DFT results

With DFT (r2SCAN), we obtain for BaCaPt₂Ga₄ [Amm2] a density of electronic states at εF of 0.43 per eV per atom.
With DFT (r2SCAN), we obtain for Ca₄IrGa₃ [Pmm2] a density of electronic states at εF of 0.55 per eV per atom.
Calculations on Sr₃Rh [Cmcm] with r²SCAN+rVV10 yield a density of electronic states at εF of 0.63 per eV per atom.
Calculations on Mg6Pd2Au [P42/mnm] with DFT (r2SCAN) yield a density of electronic states at εF of 0.28 per eV per atom.
Calculations on MgIr₂Si [P4/mmm] with DFT (r2SCAN) yield a density of electronic states at εF of 0.34 per eV per atom.
Calculations on La₂RhCu [P2₁/m] with DFT (r2SCAN) yield a density of electronic states at εF of 0.74 per eV per atom.
With DFT (r2SCAN), we obtain for La6Mg4Pd13 [Im-3m] a density of electronic states at εF of 0.32 per eV per atom.
Calculations on Pa₂AsON [P3m1] with DFT (r2SCAN) yield a density of electronic states at εF of 0.23 per eV per atom.